* Cu2AtI (I-42d, tetragonal): DFT (r2SCAN) calculated band gap 1.05 eV
* V3Mn3C (Fd-3m), (110) surface: DFT (r2SCAN) surface energy 2.48 J/m2
* gallium orthoarsenate (P21/c, monoclinic): r²SCAN+rVV10 formation energy -1.71 eV/atom; vs observed: GaAsO4 (P3121): formation enthalpy -240.6 kcal/mol (298 K)
* silver chromium silicide Ag2CrSi (P4/nmm, tetragonal): DFT (r2SCAN) formation energy -0.06 eV/atom
* Pb2Au4O8(O2) (C2/m): r²SCAN+rVV10 calculated least direct gap 0.95 eV
* cobalt nickel aluminum silicide Co3NiAlSi3 (P1, triclinic), (101) surface, treated as non-magnetic: DFT (r2SCAN) surface energy 2.29 J/m2
* gallium germanide Ga5Ge2 (Cmce, orthorhombic): DFT (r2SCAN) formation energy 0.05 eV/atom
* Ag4Se (Cmcm): r²SCAN+rVV10 net magnetic moment 0.00 μB/atom
* Hf6Ge (C2/m): DFT (r2SCAN) formation energy -0.24 eV/atom
* defect chalcopyrite zinc aluminum selenide: r²SCAN, harmonic lowest optical phonon at Γ (negative if imaginary) by r2SCAN 85 cm⁻¹, highest phonon at Γ without the LO shift by r2SCAN 378 cm⁻¹, lowest phonon among the waves that double the cell (negative if imaginary) by r2SCAN 55 cm⁻¹, most imaginary phonon (negative, or 0 if there is none) by r2SCAN 0 cm⁻¹, top of the phonon spectrum by r2SCAN 399 cm⁻¹, mean phonon frequency by r2SCAN 196 cm⁻¹
* BaScCo3 intermetallic (P3m1, trigonal): DFT (r2SCAN) formation energy -0.09 eV/atom
* ScIrSbTe5 (C2/m): r²SCAN+rVV10 volume 28.3 Å³/atom
* Fe3NS2 (Cmc21): DFT (r2SCAN) largest atomic moment 3.11 μB, magnetisation 0.00 T, lead of parallel spins over the best other order -392 meV per magnetic atom
* iridium molybdenum telluride IrMo3Te5 (Pmc21, orthorhombic): r²SCAN+rVV10 net magnetic moment 0.00 μB/atom
* Ga4Cr8CN3 (P63/mmc, hexagonal): DFT (r2SCAN) bulk modulus 143 GPa
* WV3Te7Se (R3m, rhombohedral): r²SCAN+rVV10 volume 25.4 Å³/atom
* ReTaBaNaO6(10-10) surface (P63mc, hexagonal): DFT (r2SCAN) ionization energy 3.34 eV
* Mn2NiGa intermetallic (Fm-3m, cubic): DFT (r2SCAN) volume 13.4 Å³/atom
* sodium manganese chromium telluride NaMn3CrTe5 (Ama2, orthorhombic): a study of an altermagnet's splitting in HSE06 (with r²SCAN's k-mesh correction) (remark: from a coarse k-mesh) mean altermagnetic splitting in HSE06 0.108 eV
* Ir2SiO6 (P21): DFT (r2SCAN) density 9.60 g/cm³, energy above competing phases 85 meV/atom, cohesive energy 5.55 eV/atom, states at Fermi level 0.30 per eV per atom
* molybdenum chromium boride Mo2CrB6 (R-3m, rhombohedral): DFT (r2SCAN) volume 8.7 Å³/atom
* beryllium manganese aluminum oxide BeMnAl2O6 (Pna21, orthorhombic): hybrid DFT (HSE06) calculated band gap 3.93 eV
* Ni2WO5 (P-1): r²SCAN+U formation energy -1.71 eV/atom
* VAlSeS3 (P21, monoclinic): r²SCAN+rVV10 formation energy -0.84 eV/atom
* V2MoIn intermetallic (Fm-3m, cubic), (311) surface: DFT (r2SCAN) surface energy 2.01 J/m2
* calcium metaborate (P21, monoclinic): DFT (r2SCAN) formation energy -2.89 eV/atom; vs observed: CaB2O4 (Pbcn): formation enthalpy -2031 kJ/mol (298 K)
* MgSi2CN2 (Cc, monoclinic): DFT (r2SCAN) volume 10.5 Å³/atom
* Ce2ReIr3 (P63/mmc), no spin: DFT (r2SCAN) volume 18.3 Å³/atom
* indium molybdenum oxide In2MoO5 (Pnma, orthorhombic): PET-OMat, harmonic, on a structure that the potential relaxed and DFT didn't lowest optical phonon at Γ (negative if imaginary) by a learned potential 46 cm⁻¹, highest phonon at Γ without the LO shift by a learned potential 764 cm⁻¹, lowest phonon among the waves that double the cell (negative if imaginary) by a learned potential 28 cm⁻¹, most imaginary phonon (negative, or 0 if there is none) by a learned potential 0 cm⁻¹, top of the phonon spectrum by a learned potential 883 cm⁻¹, mean phonon frequency by a learned potential 310 cm⁻¹
* Cr4MnAl2 (I4/mmm): DFT (r2SCAN) shear modulus 106 GPa, Young's modulus 239 GPa
* zirconium carbide Zr9C (Pc, monoclinic): DFT (r2SCAN) volume 21.4 Å³/atom
* platinum(II) sulfate (Im-3m, cubic), start: HSE06: GW (G0W0 from HSE06) calculated band gap 4.39 eV